Compound, Symmetry, System, Theory, Remark, Result, experiment
AgAuIn4, #187, periodic 1/1 multilayer, r2SCAN, -, mass density 9.244 g/cm³; mean nearest-neighbour distance 2.871 Å; lattice parameter along the a axis 3.466 Å; cell length c 13.20 Å; Ag–neighbour distance averaged over the 6 closest atoms 2.903 Å; Au–neighbour distance averaged over the 6 closest atoms 2.838 Å, -
CaIrPtSi2, #129, -, SevenNet-0 (machine-learned potential), -, mean atomic volume 17.3 Å^3/atom, -
Ta2Pd, #140, -, HSE06, doubtful: it includes the strain energy of another functional's geometry, ΔH_f -0.15 eV atom⁻¹, -
Cu2InAlS2Te2, P1, -, SCAN, doubtful: it includes the strain energy of another functional's geometry, ΔH_f -0.54 eV atom⁻¹, -
YbNiPtAs2, P4/mmm, 2 + 2 superlattice, PBEsol, -, ΔH_f -0.67 eV atom⁻¹, -
chalcopyrite ZnGeAs2, I-42d, -, PBEsol+D3(BJ), doubtful: it includes the strain energy of another functional's geometry, ΔH_f -0.07 eV atom⁻¹, formation enthalpy -73.2 kJ/mol
MnFeCoGa, #25, periodic 2/2 multilayer, PBEsol, doubtful, mean atomic volume 11.4 Å^3/atom, -
K4ZnCdPbSn, #8, -, evGW0@r2SCAN, -, theoretical band gap 0.72 eV, -